Computed values

When radium lanthanum bismuth oxide (Ra2LaBiO6) in C2/m is calculated with r2SCANh, the formation energy is -2.5 eV/atom.